Computed values

Formula	Space group	Functional	Lowest zone-center optical phonon frequency (negative if imaginary) [cm^-1]
Mo5Ni6Al	Immm, No. 71	r2SCAN	104.8